Computed values

orthorhombic nickel monosilicide (space group Pnma), vacancy-assisted Sc migration, Ni sublattice, paired with V_Ni, lattice parameters b < a < c; DFT (r2SCAN) (remark: not checked against measurements; an upper bound; activation energies built on it missed their lab check); activation energy for migration in the [010] direction 2.56 eV; Em (3D), upper bound 3.12 eV; highest saddle-point energy for solute jumps, relative to the most stable solute–vacancy pair 0.82 eV
indium phosphide, complex formed by a Cd dopant on an In site and a Cd dopant on an In site, charge -1, spin 1/2, about C2v symmetry, nucleus: In with 4 P at 2.55 to 2.57 Å, 6.4 Å from the atom with the most spin, mean of 2 alike; hybrid DFT (HSE06) (remark: probably depends on the cell's size); Voronoi spin population of the atom 0.007 electrons; s contribution to the site's PAW-sphere spin magnetisation -0.001 electrons; p contribution to the site's PAW-sphere spin magnetisation 0.009 electrons; d-orbital spin population in the atom's PAW sphere 0.005 electrons
zircon-type hafnium silicate, complex formed by a Ti dopant on a Hf site and a F dopant on an O site, charge -1, spin 1, about Cs symmetry, nucleus: Si with 4 O at 1.61 to 1.64 Å, 3.61 Å from the atom with the most spin; r²SCAN on HSE06 geometries; Voronoi spin population of the atom 0.003 electrons
reaction Sc(Me-amd)3* → Sc(CH3NC(CH3)NCH2)(Me-amd)2* + H* on Sc/Si-terminated ScSi(010) (axes c < a < b), Me-amd: N,N'-dimethylacetamidinate; RPBE//rev-vdW-DF2; transition-state energy relative to the adsorbed reactant 1.17 eV; Ea,app (from the gas-phase reactant) 0.30 eV